Compound	Symmetry	Theory	Remark	Result
copper(100) on a scandium monogermanide (111) substrate	-	r2SCAN+rVV10	-	interfacial work of separation 2.37 J/m2; minimum distance across the interface d_min 2.31 angstrom; work function of the film minus that of the substrate 0.465 eV
AgRbCs2Ge9	P4, #75	DFT (r2SCAN)	-	total magnetic moment per atom 0.0 Bohr magnetons per atom
Mg2Zn2InNS4	P3m1	DFT (r2SCAN)	-	mean atomic volume 18 A^3/atom
bismuth oxybromide/SiH van der Waals heterostructure	-	r2SCAN+rVV10 with HSE06 band edges	this method failed a lab check: barrier for holes	valence band discontinuity ΔE_v (positive if higher in the bottom layer) 2.51 eV
YZn(100)/calcium oxide (100) stack, fit 2	-	r2SCAN+rVV10 with HSE06 band edges	this method failed a lab check: a barrier's change between two metals on one substrate	Schottky barrier height for electrons 1.91 eV; Schottky barrier height for holes 3.41 eV
La5P4Br	I4/m	r2SCAN+rVV10	-	calculated band-gap energy 0.0 eV
Pnma LaLuO3(100) on F-43m CdS(110)	-	r2SCAN+rVV10 with HSE06 band edges	-	valence band discontinuity ΔE_v (positive if higher in the film) -0.857 eV; conduction band discontinuity ΔE_c (positive if higher in the film) 3.59 eV
pentatungsten trisilicide (110)/cubic copper(I) iodide (110) stack	-	r2SCAN+rVV10 with HSE06 band edges	this method failed a lab check: a barrier's change between two metals on one substrate	Schottky barrier height for electrons 1.45 eV; Schottky barrier height for holes 1.10 eV